First-principles data

At the r²SCAN+rVV10 level, D022 TaNi₃ shows an E_form of -0.35 eV/atom.